{"compound": "MgO", "space_group": "Fm-3m", "system": "Ga on Mg's site next to Ti on Mg's site, charge 0, spin 1/2, about C2v symmetry, nucleus: O with 4 Mg at 1.90 to 2.15 Å and 1 Ti at 2.05 Å, 2.05 Å from the atom with the most spin, mean of 2 alike", "method": "hybrid DFT (HSE06)", "remark": "this charge is never the stable one", "isotropic ¹⁷O hyperfine coupling a [MHz]": 18.4, "axial ¹⁷O hyperfine coupling b (A∥ = a + 2b) [MHz]": 3.02, "quadrupole coupling eQVzz/h of ¹⁷O [MHz]": 3.00, "field-gradient asymmetry η": 0.07, "net spin on the atom (in its Voronoi cell) [electrons]": 0.007, "net s spin on the atom (in its PAW sphere) [electrons]": -0.002}
{"compound": "GaN(10-10), with one NH2 on each top Ga and one H on each top N, after replacing 1.0 NH2 per nm² by Br", "system": "0.99 nm² cell", "method": "HSE06//r2SCAN+rVV10", "shift of the vacuum level from the unmodified surface (against the potential deep in the slab) [eV]": 0.44}
{"compound": "one Ru atom adsorbed on α-cristobalite SiO2(101) with a surface Cl density of 4.9 nm⁻²", "system": "unreacted with the surface", "method": "DFT (PBEsol)", "remark": "the same calculation in r2SCAN+rVV10 missed its lab check; may include a change of the surface itself; rests on an intact structure that is metastable against reacting with the surface", "binding energy against the free atom (positive if bound) [eV]": 1.54}
{"compound": "amorphous HfO2 on amorphous InGa3Zn2O8", "system": "Hf atom (bonded to 6 O at 1.98 to 2.37 Å; 5.6 Å from the defect's centre; 1.3 Å into the amorphous HfO2 from the interface) at an O vacancy with added H (charge +3; 4.2 Å into the amorphous InGa3Zn2O8 from the interface) in a stack", "method": "PBEsol ΔSCF on HSE06 geometries", "remark": "atoms' shifts narrowly missed their lab check; one small model of the interface; includes a wider rearrangement of the stack; atoms move off their sites; the passivant doesn't stay bonded at the defect; the frozen core made Hf's shifts 21% too large in test molecules", "core-level Hf 4f binding-energy shift (relative to the mean line inside the amorphous HfO2 without the defect) [eV]": 0.32, "initial-state part of the Hf 4f shift (relative to the mean line inside the amorphous HfO2 without the defect) [eV]": 0.30, "final-state (screening) part of the Hf 4f shift (relative to the mean line inside the amorphous HfO2 without the defect) [eV]": 0.02}
{"compound": "indium gallium zinc oxide", "space_group": "R3m", "system": "interstitial Al (Al_i), ordered model, charge +3, no free-carrier scattering, 1e20 defects/cm³, averaged over directions", "method": "PBEsol (partly with r2SCAN force constants) + T-matrix and Boltzmann transport", "remark": "the same calculation in r2SCAN missed its lab check on dopants that give free carriers; the defect's scattering is probably a little low; the real, disordered material conducts heat much less well", "lattice thermal conductivity at 300 K (with only the defect's force-constant change, as if it had no mass) [W/(m K)]": 14.1}
{"compound": "wurtzite ZnO", "space_group": "P63mc", "system": "Sn on Zn's site next to interstitial H, net spin 0 μB at charge +3 and 1 μB at charge +2, in a metastable form at charge +3", "method": "DFT (r2SCAN)", "remark": "one charge is never the lowest (negative U); the pair isn't bound at some charges; one vibration describes it poorly; from an extrapolated curve; such values missed their lab check", "Huang Rhys factor (charge +2, from the geometry of charge +3)": 13}
{"compound": "hydroxylated m-ZrO2(-111) at a bridging OH coverage of 4.5 nm⁻²", "system": "C atom (bonded to 2 H, N and C) of intact adsorbed BuNH2, coverage 0.75 per nm²", "method": "r2SCAN ΔSCF on r2SCAN+rVV10 geometries", "remark": "its lab check passed, but had no case like this; a bond of the surface opens", "core-level C 1s binding energy (from the vacuum level of the adsorbate-free surface, calibrated to one measured line) [eV]": 290.53}
{"compound": "fluorinated (-111) facet of m-HfO2 carrying 18.3 F per square nanometre", "system": "ligand transfer F* + PCl3 → Cl* + PFCl2, which hands Cl to a top Hf atom (originally bonded to 5 F and 3 O), 1.31 nm² cell", "method": "r2SCAN+rVV10", "remark": "other bonds change too; the product has a lower form; the starting site has a lower form; the surface is metastable, as it has a lower form", "zero-point correction to the reaction energy (from the separated reactants to the separated products) [eV]": 0.01}
{"compound": "Hf0.5Zr0.5O2/SiO2 (IL)/Si(001)", "system": "Zr atom (bonded to 5 O at 2.00 to 2.37 Å and 1 H at 2.28 Å; bonded to the added H; 4.8 Å into the amorphous Hf0.5Zr0.5O2 from the SiO2/Hf0.5Zr0.5O2 interface nearest the channel's upper face) at interstitial H (charge -1; 4.4 Å into the amorphous Hf0.5Zr0.5O2 from the SiO2/Hf0.5Zr0.5O2 interface nearest the channel's lower face) in a stack", "method": "HSE06 ΔSCF", "remark": "atoms' shifts narrowly missed their lab check; one small model of the interface; includes a wider rearrangement of the stack; without the defect, a final state kept from drawing electrons into an empty level; a final state kept from drawing electrons into an empty level", "core-level Zr 3d binding-energy shift (relative to the same atom without the defect) [eV]": -0.39}
{"compound": "W(CO)5 + GeH4 → WH(GeH3)(CO)5 (gas phase, oxidative addition)", "method": "r2SCAN-D4//ωB97X-D3(BJ)", "remark": "the same calculation in ωB97M-V missed its lab check on transition metals' reaction enthalpies; a species has a lower, rearranged form", "reaction enthalpy at 298 K [kJ/mol]": -51.8}
{"compound": "P diffusion along the Si-terminated 3C-SiC(111)/Ir(111) coincidence interface", "system": "matched at 4:3 surface cells, rotated by 30°, SiC strained by 1.9% and 1.9%", "method": "RPBE", "remark": "the same calculation in r2SCAN missed its lab check; an idealized interface", "segregation energy from its most stable site in bulk Ir (negative if bound) [eV]": -1.28}
{"compound": "AlOs", "space_group": "Pm-3m", "system": "unsupported (100) film with a thickness of 1.95 nm, made, 13 atomic layers, both faces Al-terminated, 300 K, current along [010]", "method": "PBEsol + non-self-consistent spin-orbit coupling on rescaled r2SCAN geometries", "remark": "not checked against measurements", "ballistic conductance per width (Fermi level shifted by -0.2 eV) [G₀/nm]": 26.8, "ballistic conductance per width (Fermi level shifted by -0.1 eV) [G₀/nm]": 26.0, "ballistic conductance per width (Fermi level shifted by +0.1 eV) [G₀/nm]": 22.4, "ballistic conductance per width (Fermi level shifted by +0.2 eV) [G₀/nm]": 20.3}
{"compound": "interstitial H near the HfO2/In-terminated InAs(001) interface", "system": "6.2 Å into the InAs from interface 1, the upper cation-terminated (001) face of InAs against HfO2, bonded to 1 As at charge +1, bonded to 1 In at charge -1, Fermi level at the VBM of InAs, against H2 molecules", "method": "hybrid DFT (HSE06)", "remark": "one site in one model; its depth differs with its charge; not checked against measurements", "formation energy (charge -1) [eV]": 2.21}
{"compound": "amorphous In-Zn-O with In:Zn = 5:1", "system": "O atom (bonded to 4 In at 2.09 to 2.18 Å), defect-free, quenched sample 3", "method": "LAK on r2SCAN geometries", "remark": "such values missed their lab check; a learned potential made the glass", "quadrupole coupling C_Q of ¹⁷O [MHz]": 1.90}
{"compound": "the reaction TiF4* → TiF3* + F* on Al-terminated Al3Ti(110) precovered with 17.1 H per nm²", "system": "1.4 nm² cell", "method": "r2SCAN+rVV10//rev-vdW-DF2", "remark": "the same calculation in rev-vdW-DF2 missed its lab check on clean surfaces' barriers; the layer rearranges into a higher form than its reference, and a lower one may exist; the search may have missed a lower arrangement of the layer", "activation barrier from the adsorbed reactant [eV]": 0.09, "energy of the transition state relative to the gas-phase reactant [eV]": -1.09}
{"compound": "GeS2 (amorphous)", "system": "reaction Ge-S + H2S → Ge-SH + H-S of one molecule with one Ge-S bond, at one 2.22 Å bond picked as typical, with the attacked Ge bonded to 4 S, and the leaving S to 2 Ge at an angle of 106° to the bond", "method": "transition-state theory on r2SCAN+rVV10", "remark": "not checked against measurements; a learned potential made the glass; no tunnelling or back reaction", "log10 of the prefactor in s⁻¹ (including the zero-point term, 900 °C)": 12.7}